The point defect Zr_i in monoclinic zirconia in P2_1/c, No. 14 (charge +1, spin 1/2, about C1 symmetry, nucleus: Zr with 7 O at 2.13 to 2.44 Å and 2 Zr at 2.57 to 2.76 Å, part of the defect and with the most spin) was studied in r²SCAN on HSE06 geometries (remark: not checked against measurements), where its ⁹¹Zr nuclear quadrupole coupling constant (NQCC) equals -51.2 MHz.